Calculated properties

(112̄0)-oriented SrFeO₆I surface (P312), 10.4 Å thick layer by r2SCAN+rVV10 (remark: not the ground state; doubtful: it includes the strain energy of another functional's geometry) → surface energy 1.1 J/m^2
K₂H₂MnOF₅ (P2₁/m) by PBEsol (remark: not the ground state) → largest local magnetic moment (spin contribution) 3.323 μ_B
NiSiP₂ (P3m1) by PET-OMat-S (machine-learned potential) → volume 17 Å³ per atom
α-MoB₂, Pd at the Mo position, 12.5% Pd substitution by rSCAN → N(E) within ~0.4 eV of EF 0.412 states/eV per atom
K₄ThO₄ (C2/m) by r²SCAN → volume 21 Å³ per atom
body-centered cubic V, Pt substitutional, 6.25% Pt substitution by vdW-DF3-opt1 → N(E) within ~0.4 eV of EF 1.322 states/eV per atom
Sn₂PbCdS₄ (P4/mmm) by PET-MAD-S 1.6 (machine-learned potential) → bulk modulus B0 58 GPa
MoNi₇ (P6̄m2), neutral antisite Mo on the Ni sublattice (site 3 of 3), 24-site supercell by HSEsol → N(E) within ~0.4 eV of EF 0.675 states/eV per atom
Sn₄Ge₉Si₃ (P1), neutral Si self-interstitial, 32-atom cell, chemical potentials of the pure elements by r2SCAN+D3(BJ) (remark: doubtful: it includes the strain energy of another functional's geometry) → E_form 2.5 eV
Mg₂InCr₃S₈ (R3̄m), P at the S position (next to 3 Cr and 1 Mg), 1 of 16 replaced by LDA (remark: not the ground state; doubtful) → M_tot per cell 17 μ_B, largest local magnetic moment (spin contribution) 3.227 μ_B
Co6CuAg (Pmm2) by LDA → calculated electronic band gap 0.0 eV
BaCuS₂ (P4/mmm) by HSE06 → calculated electronic band gap 0.0 eV
(010)-oriented V₂Ti₂O₇ surface (P1̄), 15.0 Å thick layer by HSE06 (remark: doubtful: the cells may be in different spin or electronic states, so their differences needn't come from the stated change) → calculated electronic band gap 1.9 eV
CsMg₃CdAs₃ (Pmm2), neutral Cd vacancy, 32-atom cell, chemical potentials of the pure elements by PBEsol+D3 (remark: doubtful: it includes the strain energy of another functional's geometry) → E_form 2.3 eV
CoPt₃ (Pm3̄m), vanadium at the Co position, 1 of 8 replaced by MACE-MPA-0 (machine-learned potential) → ΔE_sub -1.8 eV
CdZn2Se3 (I-4m2) by HSE06 → calculated maximum bandgap in the neighbourhood of the Fermi energy 1.966 eV, calculated energy gap between occupied and unoccupied states 1.966 eV
InGa₃P₃Sb (Pmm2), neutral antisite Sb on the In sublattice, 32-site supercell by B1WC → calculated maximum bandgap in the neighbourhood of the Fermi energy 0.872 eV, calculated energy gap between occupied and unoccupied states 0.872 eV
InCrS₃, P at the S position (next to 1 Cr and 2 In) in a sheet, 1 of 12 replaced by HSE06 (remark: doubtful) → ionization potential (IP) 6.4 eV
In₃Al₃P₅As (Pmm2), neutral antisite As on the P sublattice (site 4 of 5), 24-site supercell by r²SCAN → average outward movement of the atoms coordinating the defect site 0.056 Å, maximum displacement of a host atom from its unrelaxed position 0.059 Å
Ti₂W₃C₂N₃ (P3m1), neutral W vacancy (site 2 of 3), 40-site supercell by PBEsol (remark: doubtful) → M_tot per cell 0.000 μ_B
Sn3Si5C3Ge5 (Pm), Bi substituting for Ge (site 1 of 5), 1 in 10 by BEEF-vdW (remark: doubtful: it includes the strain energy of another functional's geometry) → ΔE_sub 2.0 eV
InGaSSe, Mg at the Ga position in a sheet, 1 of 9 replaced by r²SCAN → M_tot per cell 1 μ_B, largest local magnetic moment (spin contribution) 0.162 μ_B
MgNi₂In, slab cut parallel to the (101̄0) plane, thickness t ≈ 11 Å (ordered-cell indices), Ga substitution at the outermost In sites by HSE06 → calculated electronic band gap 0.0 eV
A15 Nb₃Sn (Pm3̄n), Cd at the Nb position, 1 of 24 replaced by HSE06 → N(E) within ~0.4 eV of EF 0.698 states/eV per atom
(110)-oriented Co₃Cu₂Al₈ surface (Cmmm), 13.1 Å thick layer by r²SCAN → work function φ 4.3 eV
LaSc3O6 (R3) by MACE-MPA-0 (machine-learned potential) → modulus of rigidity (Hill average) 65.38 GPa, VRH Young's modulus 169.0 GPa, maximum phonon frequency at Γ (simulation cell) 618.7 1/cm, formation energy referenced to the R3̄c phases of La₂O₃ and Sc₂O₃ 6.099 meV/atom, Hill-averaged Poisson ratio 0.293, polycrystalline longitudinal elastic wave velocity vl 6.871 km s⁻¹
Mg₅S₃TeSe (Imm2) by optB88-vdW (remark: doubtful: it includes the strain energy of another functional's geometry) → ΔEf -1.3 eV per atom
(100)-oriented La₅P₄Sb surface (C2/m), 18.6 Å thick layer by vdW-DF-cx → N(E) within ~0.2 eV of EF 0.223 states/eV per atom
(110)-oriented Ti₂MoCu surface (Fm3̄m), 8.7 Å thick layer by WC → N(E) within ~0.2 eV of EF 1.010 states/eV per atom
Hf2Mo2C3Si (P3m1) by PBEsol → ΔEf -0.5 eV per atom
Mg₂CdHg₂Te₅ (C222) by PBEsol → volume 34 Å³ per atom
Cu₂CdSnSe₂Te₂ (Fmm2) by r²SCAN → volume 27 Å³ per atom